Within r2SCAN, BeCP2 (I-42d) is found to have a shear modulus (Hill average) of 19.72 GPa, a Young's modulus (Hill average) of 51.57 GPa, an elastic constant C11 of 48.72 GPa, an elastic constant C12 of 22.12 GPa and an elastic constant C13 of 45.68 GPa.
TiO2 (titania) (Fd-3m) was studied in PBEsol+D3(BJ), where its shear modulus (Hill average) equals 16.70 GPa, its Young's modulus (Hill average) equals 47.40 GPa, its Poisson's ratio (Hill average) equals 0.419, its longitudinal speed of sound in a polycrystal equals 8.056 km/s and its transverse speed of sound in a polycrystal equals 3.008 km/s. As measured, TiO2 (phase not stated) has a Young's modulus of 283 GPa (298 K, isotropic average from single-crystal elastic constants) and a Poisson's ratio of 0.28 (polycrystal, 298 K). As measured, TiO2 (rutile, P42/mnm) has a shear modulus of 108.1 GPa, a longitudinal speed of sound of 9.15 km/s (polycrystal) and a transverse speed of sound of 5400 m/s (average value).
CuNi5Al2 (I4/mmm) was studied in EAM (force field), where its shear modulus (Hill average) equals 38.76 GPa, its Young's modulus (Hill average) equals 102.6 GPa, its elastic constant C11 equals 168.2 GPa, its elastic constant C12 equals 44.12 GPa, its elastic constant C13 equals 82.34 GPa and its elastic constant C33 equals 122.1 GPa.
Ti5Mo3C2N2 (C2) was studied in PET-MAD-S 1.6 (machine-learned potential), where its shear modulus (Hill average) equals 95.78 GPa, its Young's modulus (Hill average) equals 246.8 GPa, its Poisson's ratio (Hill average) equals 0.288, its longitudinal speed of sound in a polycrystal equals 7.101 km/s, its transverse speed of sound in a polycrystal equals 3.873 km/s and its elastic Debye temperature equals 553.4 K.
Within Stillinger-Weber (force field), Cd5Hg2Se2Te5 (R3m) is found to have a shear modulus (Hill average) of 20.00 GPa, a Young's modulus (Hill average) of 52.28 GPa, an elastic constant C11 of 74.29 GPa, an elastic constant C12 of 32.13 GPa, an elastic constant C13 of 29.20 GPa and an elastic constant C33 of 76.77 GPa.
Sn2Zn2SeTe3 (R-3m) was studied in PET-OMAD-S (machine-learned potential), where its shear modulus (Hill average) equals 20.43 GPa, its Young's modulus (Hill average) equals 54.41 GPa, its elastic constant C11 equals 72.38 GPa, its elastic constant C12 equals 41.01 GPa, its elastic constant C13 equals 43.70 GPa and its elastic constant C33 equals 86.49 GPa.
Within MACE-MPA-0 (machine-learned potential), Pd2CuSn4 (C2/m) is found to have a shear modulus (Hill average) of 15.86 GPa, a Young's modulus (Hill average) of 44.02 GPa, a Poisson's ratio (Hill average) of 0.388, a longitudinal speed of sound in a polycrystal of 3.224 km/s, a transverse speed of sound in a polycrystal of 1.380 km/s and an elastic Debye temperature of 167.2 K.
Ta4VFe3 (I4/mmm) was studied in MACE-MPA-0 (machine-learned potential), where its shear modulus (Hill average) equals 72.76 GPa, its Young's modulus (Hill average) equals 195.5 GPa, its elastic constant C11 equals 301.1 GPa, its elastic constant C12 equals 171.4 GPa, its elastic constant C13 equals 156.8 GPa and its elastic constant C33 equals 302.7 GPa.
Within PET-MAD-S 1.6 (machine-learned potential), Cu4Zn5 (I4/mmm) (remark: doubtful: it relaxed to a cell whose proportions differ from the given one's by over 8%) is found to have a shear modulus (Hill average) of 40.01 GPa, a Young's modulus (Hill average) of 107.1 GPa, an elastic constant C11 of 174.6 GPa, an elastic constant C12 of 52.37 GPa, an elastic constant C13 of 101.0 GPa and an elastic constant C33 of 135.9 GPa.
Within PET-OMat-S (machine-learned potential), Fe4CoGa5 (P4/mmm) is found to have a shear modulus (Hill average) of 63.16 GPa, a Young's modulus (Hill average) of 168.6 GPa, an elastic constant C11 of 213.0 GPa, an elastic constant C12 of 153.2 GPa, an elastic constant C13 of 145.0 GPa and an elastic constant C33 of 216.6 GPa.
BaCd2 (Imma) was studied in MACE-MPA-0 (machine-learned potential), where its shear modulus (Hill average) equals 10.96 GPa, its Young's modulus (Hill average) equals 28.15 GPa, its Poisson's ratio (Hill average) equals 0.284, its longitudinal speed of sound in a polycrystal equals 2.449 km/s, its transverse speed of sound in a polycrystal equals 1.345 km/s and its elastic Debye temperature equals 139.0 K.
Within MACE-MPA-0 (machine-learned potential), Ca3GeSe4 (P4/mmm) is found to have a shear modulus (Hill average) of 32.00 GPa, a Young's modulus (Hill average) of 79.27 GPa, an elastic constant C11 of 94.29 GPa, an elastic constant C12 of 41.53 GPa, an elastic constant C13 of 18.72 GPa and an elastic constant C33 of 108.5 GPa.
Mg4S2SeTe (I-42m) was studied in PET-MAD-S 1.6 (machine-learned potential), where its shear modulus (Hill average) equals 18.77 GPa, its Young's modulus (Hill average) equals 49.89 GPa, its elastic constant C11 equals 63.98 GPa, its elastic constant C12 equals 41.48 GPa, its elastic constant C13 equals 41.48 GPa and its elastic constant C33 equals 61.69 GPa.
Within PET-MAD-S 1.6 (machine-learned potential), Ta2Cd (Fmmm) is found to have a shear modulus (Hill average) of 60.57 GPa, a Young's modulus (Hill average) of 159.6 GPa, a Poisson's ratio (Hill average) of 0.317, a longitudinal speed of sound in a polycrystal of 3.998 km/s, a transverse speed of sound in a polycrystal of 2.068 km/s and an elastic Debye temperature of 260.4 K.
Within PET-OMat-S (machine-learned potential), Ca2Pd3As (R-3m) is found to have a shear modulus (Hill average) of 23.35 GPa, a Young's modulus (Hill average) of 63.96 GPa, an elastic constant C11 of 122.2 GPa, an elastic constant C12 of 51.18 GPa, an elastic constant C13 of 68.74 GPa and an elastic constant C33 of 115.2 GPa.
Within rVV10, C10H10Cl2ZnN6O2 (P-1) is found to have a shear modulus (Hill average) of 9.73 GPa, a Young's modulus (Hill average) of 25.64 GPa and a Poisson's ratio (Hill average) of 0.317.
NaYbSe2 (P6_3/mmc) was studied in PET-OMat-S (machine-learned potential), where its shear modulus (Hill average) equals 19.39 GPa, its Young's modulus (Hill average) equals 50.24 GPa, its elastic constant C11 equals 88.85 GPa, its elastic constant C12 equals 25.91 GPa, its elastic constant C13 equals 18.48 GPa and its elastic constant C33 equals 69.48 GPa.
Within PET-OMat-S (machine-learned potential), pyrite-type nickel diphosphide is found to have a shear modulus (Hill average) of 87.92 GPa, a Young's modulus (Hill average) of 218.8 GPa, an elastic constant C11 of 308.4 GPa, an elastic constant C12 of 59.45 GPa, an elastic constant C44 of 69.45 GPa and a Poisson's ratio (Hill average) of 0.244.
Ti3Pt12Cu (P4/mmm) (keeping the Mn3Pt12Cu lattice) was studied in SevenNet-0 (machine-learned potential), where its shear modulus (Hill average) equals 54.21 GPa, its Young's modulus (Hill average) equals 151.0 GPa, its elastic constant C11 equals 291.7 GPa, its elastic constant C12 equals 210.3 GPa, its elastic constant C13 equals 205.9 GPa and its elastic constant C33 equals 291.4 GPa.
MgCdS2 (P-3m1) was studied in r2SCAN, where its shear modulus (Hill average) equals 29.95 GPa, its Young's modulus (Hill average) equals 79.86 GPa, its elastic constant C11 equals 127.8 GPa, its elastic constant C12 equals 59.66 GPa and its elastic constant C13 equals 43.70 GPa.
Within PET-OMat-S (machine-learned potential), Co6Cu2FeNi (Amm2) is found to have a shear modulus (Hill average) of 75.01 GPa, a Young's modulus (Hill average) of 189.8 GPa, a Poisson's ratio (Hill average) of 0.265, a longitudinal speed of sound in a polycrystal of 5.130 km/s, a transverse speed of sound in a polycrystal of 2.900 km/s and an elastic Debye temperature of 430.7 K.
Rb2KAg3Bi2 (R-3m) was studied in MACE-MPA-0 (machine-learned potential), where its shear modulus (Hill average) equals 5.85 GPa, its Young's modulus (Hill average) equals 15.91 GPa, its elastic constant C11 equals 31.40 GPa, its elastic constant C12 equals 11.22 GPa, its elastic constant C13 equals 12.49 GPa and its elastic constant C33 equals 35.39 GPa.
Within SevenNet-l3i5+D3(BJ) (machine-learned potential), ZnAl2GeO6 (P-3m1) (on the lattice of ZnGa2GeO6) is found to have a shear modulus (Hill average) of 43.70 GPa, a Young's modulus (Hill average) of 107.4 GPa, an elastic constant C11 of 246.1 GPa, an elastic constant C12 of 99.76 GPa, an elastic constant C13 of 19.54 GPa and an elastic constant C33 of 45.03 GPa.
Within MACE-MPA-0 (machine-learned potential), Mo2IrCo (P4/mmm) is found to have a shear modulus (Hill average) of 138.0 GPa, a Young's modulus (Hill average) of 358.2 GPa, an elastic constant C11 of 407.6 GPa, an elastic constant C12 of 242.3 GPa, an elastic constant C13 of 214.8 GPa and an elastic constant C33 of 500.2 GPa.
Within PBEsol, Ca2AsH (P4/nmm) (on the lattice of Ca2SbH) is found to have a shear modulus (Hill average) of 22.13 GPa, a Young's modulus (Hill average) of 52.72 GPa, an elastic constant C11 of 49.27 GPa, an elastic constant C12 of 26.53 GPa and an elastic constant C13 of 8.45 GPa.
Within PET-MAD-S 1.6 (machine-learned potential), Ti5Cd3 (Cmmm) is found to have a shear modulus (Hill average) of 42.72 GPa, a Young's modulus (Hill average) of 112.3 GPa, a Poisson's ratio (Hill average) of 0.314, a longitudinal speed of sound in a polycrystal of 4.877 km/s, a transverse speed of sound in a polycrystal of 2.539 km/s and an elastic Debye temperature of 322.4 K.
Within EAM (force field), TaWCo4 (P-3m1) is found to have a shear modulus (Hill average) of 69.06 GPa, a Young's modulus (Hill average) of 186.4 GPa, an elastic constant C11 of 313.7 GPa, an elastic constant C12 of 158.5 GPa, an elastic constant C13 of 150.1 GPa and an elastic constant C33 of 318.4 GPa.
RbKAg2Te2 (P-3m1) was studied in PET-MAD-S 1.6 (machine-learned potential), where its shear modulus (Hill average) equals 16.24 GPa, its Young's modulus (Hill average) equals 40.55 GPa, its elastic constant C11 equals 71.46 GPa, its elastic constant C12 equals 30.65 GPa, its elastic constant C13 equals 10.83 GPa and its elastic constant C33 equals 28.52 GPa.
Within PBEsol, Hf2ZrSiSe8 (P-42m) is found to have a shear modulus (Hill average) of 20.44 GPa, a Young's modulus (Hill average) of 57.15 GPa, an elastic constant C11 of 140.2 GPa, an elastic constant C12 of 76.55 GPa and an elastic constant C13 of 66.73 GPa.
Within PET-OMAD-S (machine-learned potential), Pd4Ge (P4/nbm) is found to have a shear modulus (Hill average) of 35.52 GPa, a Young's modulus (Hill average) of 99.57 GPa, an elastic constant C11 of 217.8 GPa, an elastic constant C12 of 149.8 GPa, an elastic constant C13 of 147.8 GPa and an elastic constant C33 of 196.7 GPa.
NbFePd4 (Cmmm) was studied in MACE-MPA-0 (machine-learned potential), where its shear modulus (Hill average) equals 68.72 GPa, its Young's modulus (Hill average) equals 180.2 GPa, its Poisson's ratio (Hill average) equals 0.311, its longitudinal speed of sound in a polycrystal equals 4.888 km/s, its transverse speed of sound in a polycrystal equals 2.558 km/s and its elastic Debye temperature equals 344.4 K.
RhAgIr6 (P4/mmm) was studied in PET-OMat-S (machine-learned potential), where its shear modulus (Hill average) equals 136.2 GPa, its Young's modulus (Hill average) equals 352.6 GPa, its elastic constant C11 equals 435.6 GPa, its elastic constant C12 equals 215.9 GPa, its elastic constant C13 equals 212.0 GPa and its elastic constant C33 equals 425.8 GPa.